Computed values

formula & symmetry & system & theory & remark & result \\
\hline
MgGa2Te4 & Ama2 & - & GGA-PBEsol & doubtful: the gap is so narrow that the bands may be inverted & directionally averaged hole effective mass (harmonic mean) 0.318 m₀ \\
monoclinic KRbSe$_5$ & Cm & - & LDA & - & electron effective mass 0.30 m₀ \\
Y3Pt2Ag3 & P-62m & - & SevenNet-0 (machine-learned potential) & - & Hill-averaged shear modulus G$_H$ 22.11 GPa; Young's modulus (Voigt–Reuss–Hill average) 60.93 GPa; elastic stiffness coefficient c$_{11}$ 111.2 GPa; elastic stiffness coefficient c$_{12}$ 71.65 GPa; elastic stiffness coefficient c$_{13}$ 67.95 GPa; elastic stiffness coefficient c$_{33}$ 110.7 GPa \\
ScTiAg4 & P4/mmm & on the lattice of ScTiCu4 & PBEsol+SOC & - & total magnetic moment per atom 0.07 μ_B/atom \\
Pt2AgCuAl6 & P3m1 & - & HSE & - & calculated E$_g$ 0.00 eV \\
KTaSe2 & P63/mmc & - & MACE-MPA-0 (machine-learned potential) & - & frequency of the lowest Γ-point optical mode (negative values denote imaginary frequencies) 28.79 cm⁻¹ \\
rhombohedral ZnMg$_4$S$_5$ & R3m & - & GW (G0W0 from r²SCAN) & - & calculated min. direct gap 4.467 eV \\
monoclinic VNbLu$_2$O$_8$ & C2 & - & GGA-PBEsol & - & lattice constant a 7.058 Å; lattice parameter b 10.84 Å; unit cell dimension c 5.007 Å; crystal density 7.463 g/cc; mean distance to the closest neighbouring atom 1.876 Å; angle between the a and c axes of the conventional cell 133.8 ° \\